Simulation summary

| Crystal | Symmetry | System | Method | Remark | Result |
|---|---|---|---|---|---|
| ordered InP<sub>0.2</sub>Sb<sub>0.8</sub> | Cmmm, no. 65 | pressurized to 1 GPa | r2SCAN meta-GGA | - | density of states within about 0.2 eV of the Fermi energy 0.437 states/eV per atom |
| Hf2MoSe3Te3 | P3m1 | - | HSE06 hybrid DFT | - | density of states within about 0.2 eV of the Fermi energy 0.162 states/eV per atom |
| Pd<sub>2</sub>Ni<sub>3</sub>In<sub>2</sub> | C2/m, no. 12 | +4.5% shear deformation between [100] and [010] | TASK | - | density of states within about 0.2 eV of the Fermi energy 0.614 states/eV per atom |
| ordered AlAs<sub>0.4</sub>Sb<sub>0.6</sub> | R-3m, no. 166 | uniaxially strained by -2% along [0001] | r2SCAN meta-GGA | - | density of states within about 0.2 eV of the Fermi energy 0.369 states/eV per atom; E(ε) − E(0) 2.723 meV per atom; σ<sub>uniaxial</sub> (tensile > 0) -1.940 GPa |
| Al4As3N | Pm-3m | - | r2SCAN meta-GGA | - | density of states within about 0.2 eV of the Fermi energy 0.287 states/eV per atom |
| ordered Sr<sub>0.5</sub>Ca<sub>0.5</sub>MgAg<sub>2</sub> | Pmm2, no. 25 | - | HSE06 hybrid DFT | - | density of states within about 0.2 eV of the Fermi energy 0.393 states/eV per atom |
| Co<sub>2</sub>Pd<sub>2</sub>Cu<sub>3</sub> | Imm2, no. 44 | uniaxially strained by -1% along [100] | DFT (PBEsol) | - | density of states within about 0.2 eV of the Fermi energy 1.027 states/eV per atom; spin polarization P close to the Fermi level -70.39 %; largest single-site spin moment (m<sub>max</sub>) 1.826 μ_B; E(ε) − E(0) 0.810 meV per atom; σ<sub>uniaxial</sub> (tensile > 0) -2.160 GPa |
| NbV2C2 | R-3m | on the lattice of HfV2C2 | DFT (PBEsol) | - | density of states within about 0.2 eV of the Fermi energy 0.573 states/eV per atom |
| Ta3Co5 | Cmmm | at 16 GPa | r2SCAN meta-GGA | - | density of states within about 0.2 eV of the Fermi energy 0.796 states/eV per atom |
| Co<sub>3</sub>Ru<sub>3</sub>MoTa | P-4m2 | strained +1.5% in shear between [100] and [001] | WC | - | density of states within about 0.2 eV of the Fermi energy 0.932 states/eV per atom |
| Cs2CuNiCl6 | P-3m1 | on the lattice of Rb2CuNiCl6 | DFT-LDA | - | density of states within about 0.2 eV of the Fermi energy 0.522 states/eV per atom; spin polarization P close to the Fermi level 60.70 %; largest single-site spin moment (m<sub>max</sub>) 1.042 μ_B |
| Zr<sub>6</sub>CrAs<sub>2</sub> | P-62m, no. 189 | - | DFT (PBEsol) | - | density of states within about 0.2 eV of the Fermi energy 0.831 states/eV per atom |
| PtAu<sub>4</sub>Ag<sub>4</sub> | I4/mmm, no. 139 | - | DFT (PBEsol) | - | density of states within about 0.2 eV of the Fermi energy 0.286 states/eV per atom |
| BaPbTa<sub>2</sub>O<sub>6</sub> | P4/mmm, no. 123 | biaxial ε<sub>∥</sub> = +2%, (001) plane | HSE06 hybrid DFT | - | density of states within about 0.2 eV of the Fermi energy 0.223 states/eV per atom |
| PtF<sub>2</sub> | P4<sub>2</sub>/mnm, no. 136 | - | LAK | doubtful: a missing or small moment may come from starting with too little spin, or none | density of states within about 0.2 eV of the Fermi energy 0.765 states/eV per atom |
| MgHfNbAg | P4mm, no. 99 | - | DFT (PBEsol) | - | density of states within about 0.2 eV of the Fermi energy 0.719 states/eV per atom; mean magnitude of the group velocity on the Fermi surface 3.693 10⁵ m/s |